DFT results

LAK on r2SCAN geometries run on amorphous In-Ga-Zn oxide (In:Ga:Zn = 1:2:1), O atom (neighbours Ga at 1.92 Å (which has 4 O), In at 2.23 Å (4 O), In at 2.23 Å (6 O); 3.18 Å from the defect) at an O vacancy holding one H (charge 0; as H on metal; the missing O was bonded to 1 In and 2 Ga; nearest metals In at 1.5 Å, Ga at 1.8 Å, Zn at 2.3 Å, Ga at 2.8 Å and Zn at 3.7 Å) (remark: a learned potential made the glass; this form is never the stable one in HSE06) finished: N_s↑ − N_s↓ in the atom's PAW sphere = 0.005 electrons, p-orbital spin population in the atom's PAW sphere = 0.086 electrons
LAK on r2SCAN geometries run on low-density amorphous InGaZnO4 (5.24 g/cm³), O atom (neighbours In at 2.10 Å (which has 4 O), In at 2.12 Å (5 O), In at 2.16 Å (5 O); 2.36 Å from the defect) at interstitial H (charge 0; as H on metal; nearest metals In at 2.3 Å, Ga at 3.1 Å, In at 3.1 Å, Zn at 3.2 Å and In at 3.2 Å) (remark: a learned potential made the glass; this form is never the stable one in HSE06) finished: N_s↑ − N_s↓ in the atom's PAW sphere = 0.004 electrons, p-orbital spin population in the atom's PAW sphere = 0.072 electrons
r2SCAN run on amorphous oxide of Ga and Zn in the atomic ratio 1:1, Zn atom (neighbours O at 1.90, 1.92 and 2.00 Å; nearest metal Ga at 2.63 Å; 4.88 Å from the defect) at an O vacancy holding one H (charge 0; as H on metal; the missing O was bonded to 1 Ga and 2 Zn; nearest metals Zn at 1.5 Å, Zn at 2.1 Å, Ga at 2.7 Å, Ga at 3.0 Å and Ga at 3.4 Å) (remark: a learned potential made the glass; this form is never the stable one in HSE06) finished: N_s↑ − N_s↓ in the atom's PAW sphere = 0.038 electrons, p-orbital spin population in the atom's PAW sphere = 0.052 electrons, d-orbital spin population in the atom's PAW sphere = 0.023 electrons
LAK on r2SCAN geometries run on amorphous In-Ga oxide (In:Ga = 1:5), O atom (neighbours Ga at 1.83 Å (which has 4 O), Ga at 1.90 Å (5 O), Ga at 1.98 Å (6 O); 2.98 Å from the defect) at an O vacancy holding two H (charge +1; as H2; the missing O was bonded to 3 Ga; nearest metals Ga at 2.2 Å, Ga at 2.2 Å, Ga at 2.5 Å, In at 3.5 Å and Ga at 3.7 Å) (remark: a learned potential made the glass; it may ionize in a larger cell; this form is never the stable one in HSE06) finished: N_s↑ − N_s↓ in the atom's PAW sphere = 0.005 electrons, p-orbital spin population in the atom's PAW sphere = 0.031 electrons
r2SCAN run on amorphous mixed oxide of indium, gallium and zinc in the atomic proportions 5:1:6, In atom (neighbours O at 2.01, 2.09, 2.12 and 2.18 Å; nearest metal Zn at 2.92 Å; 2.03 Å from the defect) at an O vacancy (charge +1; the missing O was bonded to 2 In, 1 Ga and 1 Zn; nearest metals Ga at 1.8 Å, In at 2.0 Å, Zn at 2.4 Å, In at 2.7 Å and In at 3.6 Å) (remark: a learned potential made the glass; this form is never the stable one in HSE06) finished: N_s↑ − N_s↓ in the atom's PAW sphere = 0.023 electrons, p-orbital spin population in the atom's PAW sphere = 0.028 electrons, d-orbital spin population in the atom's PAW sphere = 0.017 electrons
LAK on r2SCAN geometries run on amorphous oxide of Ga and Zn in the atomic ratio 2:1, O atom (neighbours Ga at 1.87 Å (which has 5 O), Ga at 1.92 Å (5 O), Zn at 1.93 Å (3 O); 1.81 Å from the defect) at an O vacancy holding one H (charge 0; as H on metal; the missing O was bonded to 2 Ga and 1 Zn; nearest metals Ga at 1.9 Å, Ga at 2.0 Å, Zn at 2.1 Å, Ga at 2.6 Å and Zn at 3.1 Å) (remark: a learned potential made the glass; this form is never the stable one in HSE06) finished: N_s↑ − N_s↓ in the atom's PAW sphere = 0.009 electrons, p-orbital spin population in the atom's PAW sphere = 0.088 electrons
LAK on r2SCAN geometries run on amorphous oxide of Ga and Zn in the atomic ratio 5:1, O atom (neighbours Ga at 1.81 Å (which has 3 O), Ga at 1.88 Å (4 O), Ga at 1.97 Å (5 O); 1.94 Å from the defect) at an O vacancy (charge +1; the missing O was bonded to 3 Ga; nearest metals Ga at 1.7 Å, Ga at 1.7 Å, Ga at 1.9 Å, Ga at 3.2 Å and Zn at 3.3 Å) (remark: a learned potential made the glass; this form is never the stable one in HSE06) finished: N_s↑ − N_s↓ in the atom's PAW sphere = 0.005 electrons, p-orbital spin population in the atom's PAW sphere = 0.081 electrons
HSE06 on r2SCAN geometries run on amorphous Ga2O3, Ga atom (neighbours O at 1.83, 1.91, 1.97, 1.98 and 1.98 Å; nearest metal Ga at 2.72 Å; 4.62 Å from the defect) at an O vacancy (charge +1; the missing O was bonded to 3 Ga; nearest metals Ga at 1.7 Å, Ga at 2.1 Å, Ga at 2.4 Å, Ga at 2.6 Å and Ga at 3.3 Å) (remark: a learned potential made the glass; this form is never the stable one in HSE06) finished: N_s↑ − N_s↓ in the atom's PAW sphere = 0.002 electrons, p-orbital spin population in the atom's PAW sphere = 0.002 electrons, d-orbital spin population in the atom's PAW sphere = 0.001 electrons
HSE06 on r2SCAN geometries run on amorphous mixed oxide of indium, gallium and zinc in the atomic proportions 1:1:2, O atom (neighbours Ga at 1.81 Å (which has 4 O), Ga at 1.86 Å (3 O), In at 2.25 Å (6 O); 2.69 Å from the defect) at an O vacancy (charge +1; the missing O was bonded to 1 In, 1 Ga and 2 Zn; nearest metals Ga at 1.7 Å, Zn at 2.2 Å, In at 2.4 Å, Zn at 2.9 Å and Ga at 3.2 Å) (remark: a learned potential made the glass; this form is never the stable one in HSE06) finished: N_s↑ − N_s↓ in the atom's PAW sphere = 0.006 electrons, p-orbital spin population in the atom's PAW sphere = 0.059 electrons
HSE06 on r2SCAN geometries run on a-In2O3, O atom (neighbours In at 2.14 Å (which has 5 O), In at 2.14 Å (5 O), In at 2.22 Å (5 O); 2.38 Å from the defect) at an O vacancy (charge +1; the missing O was bonded to 4 In; nearest metals In at 1.9 Å, In at 2.2 Å, In at 2.2 Å, In at 2.7 Å and In at 4.0 Å) (remark: a learned potential made the glass; it may ionize in a larger cell; this form is never the stable one in HSE06) finished: N_s↑ − N_s↓ in the atom's PAW sphere = 0.004 electrons, p-orbital spin population in the atom's PAW sphere = 0.039 electrons
r2SCAN run on amorphous oxide of In and Zn in the atomic ratio 1:1, In atom (neighbours O at 2.10, 2.16, 2.17, 2.20 and 2.21 Å; nearest metal Zn at 3.05 Å; 2.19 Å from the defect) at an O vacancy (charge +1; the missing O was bonded to 3 In; nearest metals In at 2.2 Å, In at 2.2 Å, In at 2.4 Å, Zn at 3.2 Å and Zn at 3.4 Å) (remark: a learned potential made the glass; it may ionize in a larger cell; this form is never the stable one in HSE06) finished: N_s↑ − N_s↓ in the atom's PAW sphere = 0.032 electrons, p-orbital spin population in the atom's PAW sphere = 0.024 electrons, d-orbital spin population in the atom's PAW sphere = 0.006 electrons
r2SCAN run on amorphous mixed oxide of indium, gallium and zinc in the atomic proportions 1:3:6, In atom (neighbours O at 2.04, 2.06, 2.07 and 2.10 Å; H at 2.30 Å; nearest metal Zn at 3.21 Å; 2.3 Å from the defect) at interstitial H (charge 0; as H on metal; nearest metals Zn at 1.7 Å, In at 2.3 Å, Zn at 2.5 Å, Ga at 2.6 Å and Ga at 3.2 Å) (remark: a learned potential made the glass; the structure isn't a minimum in HSE06; this form is never the stable one in HSE06) finished: N_s↑ − N_s↓ in the atom's PAW sphere = -0.006 electrons, p-orbital spin population in the atom's PAW sphere = -0.007 electrons, d-orbital spin population in the atom's PAW sphere = 0.002 electrons
LAK on r2SCAN geometries run on amorphous mixed oxide of indium, gallium and zinc in the atomic proportions 2:1:2, Zn atom (neighbours O at 1.94, 1.94, 1.99 and 2.27 Å; H at 1.70 Å; nearest metal In at 3.02 Å; 1.7 Å from the defect) at interstitial H (charge 0; as H on metal; nearest metals Zn at 1.7 Å, Zn at 2.8 Å, Ga at 2.9 Å, In at 3.2 Å and In at 3.3 Å) (remark: a learned potential made the glass; the structure isn't a minimum in HSE06; this form is never the stable one in HSE06) finished: N_s↑ − N_s↓ in the atom's PAW sphere = -0.002 electrons, p-orbital spin population in the atom's PAW sphere = 0.010 electrons, d-orbital spin population in the atom's PAW sphere = 0.091 electrons
LAK on r2SCAN geometries run on amorphous oxide of In and Zn in the atomic ratio 1:3, H atom (neighbours Zn at 1.63 Å (which has 3 O), Zn at 1.86 Å (3 O), In at 2.30 Å (5 O); nearest O at 2.76 and 2.89 Å; H at 1.98 Å) at an O vacancy holding two H (charge +1; as two H on metals; the missing O was bonded to 1 In and 3 Zn; nearest metals Zn at 1.9 Å, Zn at 2.1 Å, Zn at 2.2 Å, In at 2.4 Å and Zn at 3.0 Å) (remark: a learned potential made the glass; the structure isn't a minimum in HSE06; this form is never the stable one in HSE06) finished: N_s↑ − N_s↓ in the atom's PAW sphere = 0.050 electrons
LAK on r2SCAN geometries run on amorphous mixed oxide of indium, gallium and zinc in the atomic proportions 3:2:1, O atom (neighbours In at 2.11 Å (which has 6 O), In at 2.15 Å (5 O), In at 2.19 Å (6 O), Zn at 2.20 Å (5 O); 3.28 Å from the defect) at an O vacancy (charge +1; the missing O was bonded to 2 In and 2 Ga; nearest metals In at 2.1 Å, Ga at 2.3 Å, In at 2.3 Å, Ga at 2.4 Å and In at 3.0 Å) (remark: a learned potential made the glass; it may ionize in a larger cell; this form is never the stable one in HSE06) finished: N_s↑ − N_s↓ in the atom's PAW sphere = 0.007 electrons, p-orbital spin population in the atom's PAW sphere = 0.038 electrons
r2SCAN run on amorphous mixed oxide of indium, gallium and zinc in the atomic proportions 1:1:4, O atom (neighbours Ga at 1.80 Å (which has 4 O), Zn at 1.88 Å (4 O), Zn at 1.96 Å (4 O); 2.3 Å from the defect) at interstitial H (charge 0; as H on metal; nearest metals Zn at 1.8 Å, Zn at 2.1 Å, Ga at 2.4 Å, Zn at 2.4 Å and Zn at 2.9 Å) (remark: a learned potential made the glass; this form is never the stable one in HSE06) finished: N_s↑ − N_s↓ in the atom's PAW sphere = 0.007 electrons, p-orbital spin population in the atom's PAW sphere = 0.099 electrons